Compound	Case	Method	Remark	Thermodynamic threshold (T = 0 K) [eV]
gas-phase dissociative electron attachment e⁻ + Mo(allyl)(CO) → Mo(CO) + allyl⁻	-	PBE0-D3(BJ)//ωB97X-D3(BJ)	not checked against measurements; a ground state's spin is unsure	2.46
the gas-phase ion-pair formation e⁻ + Re(OH)3 → Re(OH)2⁺ + OH⁻ + e⁻	-	r2SCAN-D4//ωB97X-D3(BJ)	not checked against measurements; includes a large, rough spin-orbit shift; a ground state's spin is unsure	10.12
gas-phase dissociative ionization e⁻ + AuMe(C2H4) → Au(C2H4)⁺ + CH3 + 2 e⁻	-	CCSD(T)//ωB97X-D3(BJ)	not checked against measurements	10.11
dissociative ionization of gaseous Pt(C$_{2}$H$_{4}$)(CO)$_{3}$ to Pt(C$_{2}$H$_{4}$)(CO)$_{2}$⁺ + CO + 2e⁻ by electron impact	-	r2SCAN-D4//ωB97X-D3(BJ)	not checked against measurements	8.92
F⁻ + BH$_{2}$⁺ ion-pair channel of gas-phase BH$_{2}$F under electron impact	-	PBE0-D3(BJ)//ωB97X-D3(BJ)	not checked against measurements	12.32
GaH⁺ formation from gas-phase GaHF (e⁻ + GaHF → GaH⁺ + F + 2e⁻)	-	CCSD(T)//ωB97X-D3(BJ)	not checked against measurements	12.49
SiH$_{3}$⁺ + Te + 2e⁻ fragmentation channel of gas-phase Te(SiH$_{3}$) under electron ionization	-	CCSD(T)//ωB97X-D3(BJ)	not checked against measurements	10.66
F⁻ + SnI$_{3}$⁺ ion-pair channel of gas-phase SnFI$_{3}$ under electron impact	-	r2SCAN-D4//ωB97X-D3(BJ)	not checked against measurements	8.87
dissociative electron attachment to gas-phase CO producing C⁻ and O	-	PBE0-D3(BJ)//ωB97X-D3(BJ)	not checked against measurements	9.51
gas-phase dissociative electron attachment e⁻ + CH2C≡CH → C2H + CH2⁻	parent molecule: propargyl radical	ωB97M-V//ωB97X-D3(BJ)	not checked against measurements	5.79
O⁻ + POCl⁺ ion-pair channel of gas-phase PO$_{2}$Cl under electron impact	-	B2GP-PLYP-D3(BJ)//ωB97X-D3(BJ)	not checked against measurements	14.40
gas-phase ion-pair formation e⁻ + SiMe2(OMe)2 → SiMe2(OMe)⁺ + OCH3⁻ + e⁻	-	ωB97M-V//ωB97X-D3(BJ)	not checked against measurements	9.59
the gas-phase dissociative electron attachment e⁻ + BCl → B + Cl⁻	-	CCSD(T)//ωB97X-D3(BJ)	not checked against measurements	1.68
gas-phase dissociative electron attachment e⁻ + Ta(OMe)4 → Ta(OMe)3 + OCH3⁻	-	r2SCAN-D4//ωB97X-D3(BJ)	not checked against measurements	2.56
the gas-phase dissociative ionization e⁻ + GaH2F → GaH2⁺ + F + 2 e⁻	-	B2GP-PLYP-D3(BJ)//ωB97X-D3(BJ)	not checked against measurements	12.65
the gas-phase dissociative ionization e⁻ + MgCl(NHMe) → MgCl⁺ + NHMe + 2 e⁻	-	r2SCAN-D4//ωB97X-D3(BJ)	not checked against measurements	10.63